With r2SCAN+rVV10, we obtain for Ca3AgP (Pnma) a theoretical energy band gap of 0.00 eV.
Calculations on AlAsO₄ (aluminum arsenate) (Cmmm) with r2SCAN meta-GGA yield a B/G ratio of 1.48, a compressional wave velocity of 9.36 km/s, a transverse sound velocity of 5.58 km/s, a mean sound speed of 6.18 km/s, a ΘD of 886 K and a glass limit of κ_lat of 2.6 W/m-K.
Calculations on Ca₂YMgS₄ (P2/m) with r2SCAN meta-GGA yield a Ca 3d projected DOS at the Fermi level (states/eV per Ca atom) of 0.30, an Y 4d projected DOS at the Fermi level (states/eV per Y atom) of 0.91 and a S 3p projected DOS at the Fermi level (states/eV per S atom) of 0.033.
With r2SCAN+rVV10, we obtain for AuGaSe₂ (Cc) an effective mass of electrons of 0.29 m0.